Q: What does ωB97M-V/C-PCM//B3LYP-D4 with no outer waters give for the aqueous equilibrium [Ru(H2O)6]³⁺ + C3H3NS ⇌ [Ru(C3H3NS)(H2O)5]³⁺ + H2O (ligand, in any protonation state: thiazole) (remark: the same calculation in ωB97M-V/SMD missed its lab check)?
A: The log10 of the binding constant at 25 °C is 10.8.

Q: What does ωB97M-V/SMD//B3LYP-D4 with 12 explicit outer waters plus a DLPNO-CCSD(T) correction found without them give for Cu(H2O)4+ + C4H4NO2- = Cu(C4H4NO2)(H2O) + 3 H2O (in aqueous solution) (ligand, in any protonation state: succinimidate) (remark: the same calculation in ωB97M-V/SMD missed its lab check; the method's mean absolute error on like measurements is 2.3 log units; a structure keeps a stray imaginary mode)?
A: The log10 of the binding constant at 25 °C is 12.8.

Q: What does r2SCAN-D4/SMD//B3LYP-D4 with no outer waters give for the displacement of 2 H2O from aqueous [Cr(H2O)6]³⁺ by one C6H4O2²⁻ ion to form [Cr(C6H4O2)(H2O)4]⁺ (ligand, in any protonation state: catecholate) (remark: the same calculation in ωB97M-V/SMD missed its lab check; the method's mean absolute error on like measurements is 8.8 log units)?
A: The log10 of the binding constant at 25 °C is 46.5.

Task: estimate the r2SCAN-D4/SMD//B3LYP-D4 with no outer waters result for the substitution of C3H3N2⁻ for H2O in aqueous [In(H2O)6]³⁺ to form [In(C3H4N2)(OH)(H2O)4]²⁺ (ligand, in any protonation state: pyrazole) (remark: the same calculation in ωB97M-V/SMD missed its lab check; the method's mean absolute error on like measurements is 8.8 log units).
Answer: log10 of the binding constant at 25 °C 24.5

Task: estimate the ωB97M-V/C-PCM//B3LYP-D4 with no outer waters result for aqueous complex formation ([Cu(H2O)6]^2+ + CHN4^- = [Cu(CHN4)(H2O)4]^+ + 2 H2O) (ligand, in any protonation state: tetrazolate) (remark: the same calculation in ωB97M-V/SMD missed its lab check).
Answer: log10 of the binding constant at 25 °C 9.9

Task: estimate the LC-ωPBE-D3(BJ)/SMD//B3LYP-D4 with no outer waters result for the aqueous equilibrium [Bi(H2O)8]³⁺ + C6H4N3⁻ ⇌ [Bi(C6H5N3)(OH)(H2O)6]²⁺ + H2O (ligand, in any protonation state: benzotriazole) (remark: the same calculation in ωB97M-V/SMD missed its lab check; the method's mean absolute error on like measurements is 8.8 log units).
Answer: log10 of the binding constant at 25 °C 10.8

Q: What does r2SCAN-D4/SMD//B3LYP-D4 with no outer waters give for the conversion of [Ni(H2O)6]²⁺ to the neutral complex [Ni(SO4)(H2O)5] in aqueous solution by uptake of SO4²⁻ and loss of H2O (ligand, in any protonation state: sulfate) (remark: the same calculation in ωB97M-V/SMD missed its lab check; the method's mean absolute error on like measurements is 8.8 log units)?
A: The log10 of the binding constant at 25 °C is 12.4.

Task: estimate the ωB97M-V/SMD//B3LYP-D4 with 12 explicit outer waters result for the conversion of [Ru(H2O)6]²⁺ to the neutral complex [Ru(SO4)(H2O)5] in aqueous solution by uptake of SO4²⁻ and loss of H2O (ligand, in any protonation state: sulfate) (remark: this method missed its lab check; the method's mean absolute error on like measurements is 1.8 log units; a structure keeps a stray imaginary mode).
Answer: log10 of the binding constant at 25 °C 4.0 and standard Gibbs energy of reaction at 25 °C -22.7 kJ/mol